[r2SCAN] orthorhombic FrCuF3 in No. 60 (remark: the magnetic order is undecided): magnetization M = 0.20 Bohr magnetons per atom
[r²SCAN+U] double perovskite La2FeCrO6 in No. 148: largest site-resolved magnetic moment = 3.97 μ_B, μ_0M_s = 0.19 T, E(lowest non-FM order) − E(FM) = -22 meV per magnetic atom
[r2SCAN] Sr2NiN2 in I4/mmm: density ρ = 4.79 g/cm^3, E_compound − E_competing phases = -75 meV per atom, atomization energy per atom = 4.29 eV per atom
[r2SCAN] trigonal NaLaMgSb2 in No. 156: formation enthalpy = -0.93 eV per atom
[r²SCAN+U] tetragonal LiV2F5 in No. 141: largest site-resolved magnetic moment = 2.24 μ_B, μ_0M_s = 0.00 T, E(lowest non-FM order) − E(FM) = -53 meV per magnetic atom
[r2SCAN] Mo4MnSiB2 in I4/mcm: atomic volume = 12.1 Å3/atom
[r2SCAN] tetragonal Y2MnPd3Si4 in No. 115: largest site-resolved magnetic moment = 3.55 μ_B, μ_0M_s = 0.00 T, abs((N_↑ − N_↓)/(N_↑ + N_↓)) at EF = 0.0 %, E(lowest non-FM order) − E(FM) = -51 meV per magnetic atom
[r2SCAN] hexagonal KAcF4 in No. 174: magnetization M = 0.00 Bohr magnetons per atom
[r2SCAN] CsPdAgAs2 in P21/m: elastic shear modulus = 5 GPa, tensile modulus = 15 GPa
[r2SCAN] trigonal BaCaMg4P4 in No. 164: elastic shear modulus = 43 GPa, tensile modulus = 103 GPa
[r2SCAN] filled skutterudite CaFe4Sb12: theoretical E_gap = 0.00 eV [expt.: band gap 0 eV (filled skutterudite, a metal, no gap)]
[r2SCAN] orthorhombic Pa2VN3 in No. 71: largest site-resolved magnetic moment = 1.17 μ_B, μ_0M_s = 0.00 T, abs((N_↑ − N_↓)/(N_↑ + N_↓)) at EF = 0.0 %, E(lowest non-FM order) − E(FM) = -127 meV per magnetic atom
[r²SCAN+rVV10] tetragonal Fr2TaOF5 in No. 107: formation enthalpy = -3.32 eV per atom
[PBE] hexagonal Tm3Pd3AlGe2 in No. 189: density ρ = 9.71 g/cm^3, E_compound − E_competing phases = -14 meV per atom, N(EF) = 0.49 per eV per atom
[PBE] LaTaO4 in Cmcm: theoretical E_gap = 2.93 eV
[r2SCAN] monoclinic Rb2CuP3S9 in No. 9: formation enthalpy = -0.65 eV per atom
[r2SCAN] tetragonal Ra2AgO4 in No. 139: atomic volume = 17.1 Å3/atom
[r2SCAN] orthorhombic YPaPt2 in No. 26: atomic volume = 22.0 Å3/atom
[PBE] magnetite (iron(II,III) oxide) in No. 227: density ρ = 5.21 g/cm^3, E_compound − E_competing phases = -42 meV per atom, atomization energy per atom = 5.15 eV per atom, N(EF) = 0.46 per eV per atom [expt.: density 5.1 g/cm³ (magnetite, 296 K), cohesive energy 3364 kJ/mol (standard enthalpy of atomisation at 298 K)]
[r²SCAN+rVV10] VFeNi6 in Fm-3m: magnetization M = 0.70 Bohr magnetons per atom
[HSE06] orthorhombic LaScSe3 in No. 62: theoretical E_gap = 2.24 eV
[r²SCAN+rVV10] RbAlMoI7 in P21: theoretical smallest valence-to-conduction band separation at the same k-point = 1.62 eV
[r2SCAN] orthorhombic Sr2MnRhO6 in No. 36: atomic volume = 12.2 Å3/atom
[HSEsol] cubic MgAl2Se4 in No. 227: atomic volume = 21.7 Å3/atom
[HSEsol] orthorhombic Cs4Sb2Br3Cl9 in No. 35: atomic volume = 32.8 Å3/atom
[r²SCAN+rVV10] TlYbF3 in Pm-3m: formation enthalpy = -3.21 eV per atom
[r2SCAN] monoclinic TaV2Si in No. 8: density ρ = 9.12 g/cm^3, atomization energy per atom = 5.90 eV per atom, N(EF) = 0.76 per eV per atom
[r2SCAN] monoclinic LiCoPdF6 in No. 12: density ρ = 4.61 g/cm^3, E_compound − E_competing phases = 45 meV per atom, atomization energy per atom = 3.87 eV per atom
[HSE06] LiMo2S4F in P3m1: theoretical smallest valence-to-conduction band separation at the same k-point = 1.59 eV
[r2SCAN] orthorhombic CsMgNpS3 in No. 63: elastic shear modulus = 14.9 GPa, tensile modulus = 37 GPa
[PBE] Fe2O(PO4)F in Cc: density ρ = 2.36 g/cm^3, E_compound − E_competing phases = -12 meV per atom, atomization energy per atom = 5.11 eV per atom
[r2SCAN] triclinic ScWO4 in No. 2: formation enthalpy = -2.89 eV per atom